Calculated properties

Crystal, System, Functional, Remark, Thermochemical threshold energy at 0 K [eV]
gas-phase electron-impact dissociative ionization RuH2F2 + e⁻ → RuH2F⁺ (rearranged) + F + 2e⁻, -, PBE0-D3(BJ)//ωB97X-D3(BJ), not checked against measurements, 13.09
the gas-phase dissociative ionization e⁻ + ZrCpMe → ZrCp + CH3⁺ + 2 e⁻, -, r2SCAN-D4//ωB97X-D3(BJ), not checked against measurements; a ground state's spin is unsure, 12.98
gas-phase dissociative ionization e⁻ + dmap → (CH3)2NCH2CHCH3 + O⁺ + 2 e⁻, parent molecule: 1-dimethylamino-2-propoxyl radical, B2GP-PLYP-D3(BJ)//ωB97X-D3(BJ), not checked against measurements, 17.49
dissociative electron attachment to gas-phase HfCl3Br yielding Cl⁻ and HfCl2Br, -, B2GP-PLYP-D3(BJ)//ωB97X-D3(BJ), not checked against measurements, 1.75
the gas-phase dissociative ionization e⁻ + FeCl2(CO)4 → FeCl(CO)4⁺ + Cl + 2 e⁻, -, PBE0-D3(BJ)//ωB97X-D3(BJ), not checked against measurements; a ground state's spin is unsure, 10.63
gas-phase ion-pair formation e⁻ + Mo(EtCp)(CO) → Mo(EtCp)⁻ + CO⁺ + e⁻, -, ωB97M-V//ωB97X-D3(BJ), not checked against measurements, 15.41
the gas-phase dissociative ionization e⁻ + WOF → WF + O⁺ + 2 e⁻, -, r2SCAN-D4//ωB97X-D3(BJ), not checked against measurements, 21.52
gas-phase dissociative electron attachment e⁻ + TiF4(NMe3) → TiF3(NMe3)⁻ + F, -, PBE0-D3(BJ)//ωB97X-D3(BJ), not checked against measurements; a ground state's spin is unsure, 5.45
O⁻ + NbCl3⁺ ion-pair channel of gas-phase NbOCl3 under electron impact, -, B2GP-PLYP-D3(BJ)//ωB97X-D3(BJ), not checked against measurements, 14.29
ZnCl2⁻ formation through loss of neutral CO in DEA to gaseous ZnCl2(CO), -, PBE0-D3(BJ)//ωB97X-D3(BJ), not checked against measurements, -0.96
gas-phase dissociative ionization e⁻ + AcOEt → OAc + C2H5⁺ + 2 e⁻, parent molecule: ethyl acetate, CCSD(T)//ωB97X-D3(BJ), -, 11.91
the gas-phase ion-pair formation e⁻ + Si(O)HMe → Si(O)H⁺ (rearranged) + CH3⁻ + e⁻, -, ωB97M-V//ωB97X-D3(BJ), not checked against measurements, 9.58
gas-phase dissociative electron attachment e⁻ + Ga(acac)3 → Ga(acac)2 + acac⁻, acac: acetylacetonato, B2GP-PLYP-D3(BJ)//ωB97X-D3(BJ), not checked against measurements, 1.63
F⁻ + TaHF2⁺ ion-pair channel of gas-phase TaHF3 under electron impact, -, CCSD(T)//ωB97X-D3(BJ), not checked against measurements, 10.79
Co(CO)2(NH3)⁻ formation through loss of neutral NO in DEA to gaseous Co(CO)2(NO)(NH3), -, r2SCAN-D4//ωB97X-D3(BJ), not checked against measurements; the double hybrid and the other functionals disagree, 1.67
gas-phase dissociative electron attachment e⁻ + SnF4(py) → SnF3(py)⁻ (as loosely held pieces) + F, py: pyridine, r2SCAN-D4//ωB97X-D3(BJ), not checked against measurements, 1.36
gas-phase dissociative ionization e⁻ + SiI(OMe)2 → Si(OMe)2⁺ + I + 2 e⁻, -, PBE0-D3(BJ)//ωB97X-D3(BJ), not checked against measurements, 9.96
gas-phase dissociative electron attachment e⁻ + InF3(OMe2) → InF2(OMe2) + F⁻, -, ωB97M-V//ωB97X-D3(BJ), not checked against measurements, 1.38
gas-phase ion-pair formation e⁻ + In(O)Me → InMe⁺ + O⁻ + e⁻, -, ωB97M-V//ωB97X-D3(BJ), not checked against measurements, 9.22
the gas-phase dissociative electron attachment e⁻ + BEtCl2 → BCl2⁻ + C2H5, -, B2GP-PLYP-D3(BJ)//ωB97X-D3(BJ), not checked against measurements, 3.08
gas-phase electron-impact dissociative ionization NbH5 + e⁻ → NbH4⁺ (rearranged) + H + 2e⁻, -, B2GP-PLYP-D3(BJ)//ωB97X-D3(BJ), not checked against measurements, 9.97
dissociative electron attachment to gas-phase WSF yielding WS⁻ + F, -, CCSD(T)//ωB97X-D3(BJ), "not checked against measurements; includes a large, rough spin-orbit shift; a ground state's spin is unsure", 4.36
the gas-phase ion-pair formation e⁻ + AlMeBr → AlBr⁺ + CH3⁻ + e⁻, -, CCSD(T)//ωB97X-D3(BJ), not checked against measurements, 10.45
gas-phase dissociative electron attachment e⁻ + Ta(NEt)F3 → Ta(NEt)F2⁻ + F, -, r2SCAN-D4//ωB97X-D3(BJ), not checked against measurements, 5.33